Computed values

an IrAg27Al4(111) slab (No. 221) (slab: large) was studied in r2SCAN, where its adsorption energy of H2O calculated with the r²SCAN functional equals -0.37 eV, its adsorption energy of NH3 calculated with the r²SCAN functional equals -1.01 eV and its r²SCAN relative adsorption energy ΔΔE_ads(H2O − NH3) equals 0.64 eV.
InGa5Se4S2 (No. 8) was studied in the study of doping limits (r2SCAN+rVV10, against HSE06's band edges), where its VBM-referenced Fermi energy at the hole-doping limit equals -0.44 eV, its n-type pinning energy below the CBM equals 0.03 eV and its larger of the doping-limit offsets EC − E_lim(n) and E_lim(p) − EV equals 0.03 eV.
The (201) surface of CuCdZnTe3 (C2/m) was studied in r2SCAN+rVV10, where its specific surface energy equals 0.29 J/m2.
Within r2SCAN, PaW2 (Fd-3m) is found to have a B0 of 190 GPa.
an AgPbRu2O7(112) slab (No. 74) was studied in r2SCAN, where its specific surface energy equals 1.02 J/m2.
The (001) surface of HfTa3Si2 (Fmm2) was studied in r2SCAN, where its specific surface energy equals 2.97 J/m2.
Within r2SCAN, Zr8Sn (No. 139) is found to have an atomic volume of 22.9 Å³ per atom.
Within the study of a defect (r2SCAN+rVV10, against HSE06's band edges, with one trapped carrier's self-interaction removed), a phosphorus substitutional on chromium in ZnCrO4 (zinc chromate) (No. 82) is found to have a defect formation energy E_f (EF at midgap, most favorable chemical potentials) of 0.72 eV and a peak position of the acceptor luminescence band of 0.58 eV.
Within r2SCAN, a Heusler YPd2Sn(100) slab (remark: perhaps lowered by a distortion) is found to have a specific surface energy of 1.22 J/m2.
Within r2SCAN+rVV10, PtInSn (No. 216) is found to have a magnetic moment of 0.00 Bohr magnetons per atom.
CsBa6Zr7O21 (No. 148) was studied in PBEsol, where its formation energy per atom equals -3.24 eV/atom.
Rb3Bi2(PO4)3 (Ia-3d) was studied in r2SCAN, where its modulus of rigidity equals 39 GPa and its E-modulus equals 101 GPa.
cubic antiperovskite Sr3SbN was studied in r2SCAN+rVV10, where its formation energy per atom equals -1.17 eV/atom.
Within r2SCAN, LiNbSiO5 (No. 14) is found to have a modulus of rigidity of 57 GPa and an E-modulus of 147 GPa.
Within r2SCAN, NiPt2Hg2 (No. 139) is found to have an atomic volume of 17.0 Å³ per atom.
Rb3Ca2F7 (I4/mmm) was studied in r2SCAN+rVV10, where its magnetic moment equals 0.00 Bohr magnetons per atom.
KHf8C2N8 (No. 10) (without spin polarization) was studied in r2SCAN, where its density equals 9.96 g/cc, its cohesive energy of the solid equals 7.15 eV/atom and its DOS at EF equals 0.116 per eV per atom.
Within r2SCAN, In4TeSe5 (No. 1) is found to have a formation energy per atom of -0.61 eV/atom.
Within r2SCAN0, Ba35BeO36 (No. 156) is found to have a density of 6.16 g/cc and a ΔE vs. competing phases of 50 meV/atom.
Within LDA, Sr5Mg24Ge18 (Cmmm) is found to have a density of 3.75 g/cc, a ΔE vs. competing phases of 29 meV/atom and a DOS at EF of 0.23 per eV per atom.
hcp gold (No. 194) was studied in r2SCAN+rVV10, where its formation energy per atom equals 0.00 eV/atom.
LaCoAl (No. 129) was studied in r2SCAN, where its density equals 6.01 g/cc, its ΔE vs. competing phases equals 136 meV/atom and its cohesive energy of the solid equals 4.32 eV/atom.
Within r2SCAN+rVV10, rock-salt ScN (Fm-3m) is found to have a density of 4.33 g/cc, a ΔE vs. competing phases of -289 meV/atom and a cohesive energy of the solid of 6.76 eV/atom. In experiments on ScN (Fm-3m), the density is 4.34 g/cm³ (NaCl type, 298 K) and the cohesive energy is 6.7 eV per atom (rock-salt).
Within r2SCAN, Co2H (No. 60) is found to have a magnetic moment of 1.10 Bohr magnetons per atom.
Ni5Si3 (No. 15) was studied in r2SCAN, where its calculated E_gap equals 0.00 eV.
Sr2SnO4 (Pbam) was studied in r2SCAN+rVV10, where its formation energy per atom equals -2.68 eV/atom.
Within r2SCAN+rVV10, the (121) surface of BaHfSe3 (Pnma) is found to have a specific surface energy of 0.70 J/m2.
AlSiTe (No. 166) was studied in an optimally tuned hybrid (PBE-based, with a spin-orbit correction), where its calculated smallest vertical gap minus fundamental gap at the optimally tuned hybrid level equals 0.39 eV.
The (0001) surface of Zr10N11 (P-3m1) was studied in r2SCAN, where its WF equals 6.45 eV.
Within r2SCAN, SrPb5Cu2S7 (P1) is found to have a static dielectric constant for point-charge screening of 79.2.
Within r2SCAN, a Ca12RhCu11As12(11-24) slab (No. 189) is found to have an adsorption energy of intact CH4 (r²SCAN) of -0.20 eV.
Within r2SCAN, a HfCoP(210) slab (No. 62) (without spin polarization) is found to have a WF of 4.02 eV.